At the r2SCAN+rVV10 level, Ge(100)-(2×1) with one Cl on each dimer atom and adsorbed N2O (coverage 0.78 per nm², intact) shows a smallest interatomic distance between non-bonded adsorbate O and surface Ge atoms of 3.16 Å, a largest change in N-O bond length on adsorption of 0.007 Å and a maximum adsorption-induced N–N bond length change of -0.005 Å.